Computed values

[DFT (PBE)] NaCl-type LuS: shear modulus = 42 GPa, Young's modulus = 112 GPa
[DFT (PBE)] Li4(BF4)3F (R3): shear modulus = 9.4 GPa, Young's modulus = 23 GPa
[r²SCAN+U] NiMnRh2O6 (R3): shear modulus = 101 GPa, Young's modulus = 263 GPa
[DFT (r2SCAN)] orthorhombic ZnTa2O6: shear modulus = 71 GPa, Young's modulus = 189 GPa
[DFT (r2SCAN)] NaRu2As2 (I4/mmm): shear modulus = 39 GPa, Young's modulus = 100 GPa
[DFT (r2SCAN)] ilmenite-type NaBiO3: shear modulus = 31.7 GPa, Young's modulus = 82 GPa
[DFT (r2SCAN)] cubic SrF2 (Fm-3m): shear modulus = 36 GPa, Young's modulus = 92 GPa [measured: shear modulus 34.6 GPa (300 K, Hill average of single-crystal elastic constants), Young's modulus 90 GPa (cubic, polycrystal, 293 K)]
[DFT (PBE)] AcB6 (Pm-3m), no spin: shear modulus = 146 GPa, Young's modulus = 342 GPa
[DFT (r2SCAN)] Ni8Zn5Sn3 (Pm-3m): shear modulus = 37 GPa, Young's modulus = 103 GPa
[r²SCAN+rVV10] Ba2Bi2O2Te3 (C2/m): shear modulus = 21 GPa, Young's modulus = 54 GPa
[DFT (r2SCAN)] TaRu3 (Pm-3m): shear modulus = 137 GPa, Young's modulus = 358 GPa
[r²SCAN+rVV10] Tl3SbSe3 (R3m): shear modulus = 9.2 GPa, Young's modulus = 24.4 GPa